DFT results

At the r²SCAN level, Sb on Ti's site in TiSi2 (Fddd) (with a the shortest axis and c the longest) shows a relaxation volume (192-site supercell) of 13.8 Å³, a distance from the defect atom to the nearest Si atom of 2.74 Å and a Bader charge of the Sb defect atom of -0.05 e.
At the r2SCAN+rVV10 level, 6-layer MoSe2 with AbA BcB AbA BcB AbA BcB stacking (stacking listed bottom to top, anions in uppercase) (remark: not checked against measurements) shows a mean electrostatic potential at layer 5's atoms minus layer 4's (from the bottom) of 45.9 mV, an electron transfer upward from layer 4 to layer 5 of -1.55 ×10¹² cm⁻², a mean electrostatic potential at layer 6's atoms minus layer 5's (from the bottom) of -54.2 mV and an electron transfer upward from layer 5 to layer 6 of 1.58 ×10¹² cm⁻².
According to r²SCAN, Au on Zr's site in monoclinic ZrO2 (P21/c) (in its lowest form at each charge) (remark: not checked against measurements) has a transition level above valence band (+1/-1) of 0.82 eV, a pressure coefficient of the transition level's height above the valence band (+1/-1) of 9 meV/GPa and a pressure coefficient of the transition level's depth below the conduction band (+1/-1) of -8 meV/GPa.
According to B3LYP-D4/C-PCM, the first transition state in the aqueous cleavage of the Si-O bond of Si(CH3)(OCH3)(CH2OC(O)(C(CH3)(=CH2)))-OCH3 by acid hydrolysis with H3O⁺ (3 further explicit waters, etchant at 1 mol/L, associative path; at this point: Si-O forms and H transfer) has a Si-O distance (bond to the leaving group) of 1.790 Å, a magnitude of the imaginary frequency of 96 cm-1, a Si-O distance (forming bond) of 2.450 Å and an angle between the forming bond and the bond to the leaving group of 177 degrees.